Calculated properties

compound	method	shortest interfacial C–Ta bond, adsorbate C to surface Ta [Å]	shortest interfacial O–Ta bond, adsorbate O to surface Ta [Å]	intramolecular C–H bond length of the adsorbed species [Å]	intramolecular C–O bond length of the adsorbed species [Å]	intramolecular O–H bond length of the adsorbed species [Å]
CH2OH on N-terminated ε-TaN(10-11)	rev-vdW-DF2	2.34	2.15	1.09	1.49	0.98